{"compound": "FeNi2", "space_group": "Immm", "method": "r²SCAN", "ΔE_f [eV/atom]": -0.1}
{"compound": "InGa3N4", "space_group": "Cm", "method": "r²SCAN", "ΔE_f [eV/atom]": -0.5}
{"compound": "terbium diselenide", "space_group": "P4/nmm, no. 129", "method": "r²SCAN", "ΔE_f [eV/atom]": -1.8}
{"compound": "Ir2HfMg", "space_group": "Fm-3m, no. 225", "method": "r²SCAN", "ΔE_f [eV/atom]": -0.9}